According to ωB97X-D3(BJ), the gas-phase protolysis Ru(C2H5)Cp(CO)2 + HBr → RuCpBr(CO)2 + C2H6 has a transition-state entropy at 298 K and 1 bar (relative to the separated reactants, singlet path, step 1 of 2) of -149.2 J/(mol K) and a zero-point contribution to the transition-state enthalpy (relative to the separated reactants, singlet path, step 1 of 2) of -0.6 kJ/mol. According to ωB97X-D3(BJ), the gas-phase oxygen transfer Ru(CH3)Cp(CO) + N2O → RuO(CH3)Cp(CO) + N2 has a transition-state entropy at 298 K and 1 bar (relative to the separated reactants, triplet path, step 1 of 2) of -154.3 J/(mol K) and a zero-point contribution to the transition-state enthalpy (relative to the separated reactants, triplet path, step 1 of 2) of 2.1 kJ/mol. According to ωB97X-D3(BJ), the gas-phase ligand exchange Cu(dmap)2 + SiH2Cl2 → CuH(dmap) + SiHCl2OCH(CH2N(CH3)2)(CH3) (dmap: 1-dimethylamino-2-propoxide) has a transition-state entropy at 298 K and 1 bar (relative to the separated reactants, doublet path, step 1 of 2) of -208.8 J/(mol K) and a zero-point contribution to the transition-state enthalpy (relative to the separated reactants, doublet path, step 1 of 2) of 11.9 kJ/mol. At the ωB97X-D3(BJ) level, the gas-phase oxidative addition Rh(EtCp) + H2S → RhH(EtCp)(SH) shows a transition-state entropy at 298 K and 1 bar (relative to the separated reactants, triplet path, step 2 of 2) of -153.0 J/(mol K) and a zero-point contribution to the transition-state enthalpy (relative to the separated reactants, triplet path, step 2 of 2) of 0.7 kJ/mol.